rhombohedral Ga2Al3As2Sb3(11-20) (space group R3m), 4.2 Å slab by r2SCAN → electron affinity 3.66 eV